Ti2Pt3AuAl14 in I4mm, interstitial He / r²SCAN (remark: in a cell of 40 atoms) / interstitial helium binding energy: -1.13 eV / ΔV on adding one He atom: 4.0 Å³
NiZnO₂ in R3̄m / HSE06 (on a learned potential's structures, which DFT didn't relax again where its forces were small, with any size correction from that potential's own relaxations, and in HSE06's lattice) (remark: here with no correction for the supercell's size) / HSE06 migration energy for vacancy-mediated O diffusion along the most favorable pathway: 1.66 eV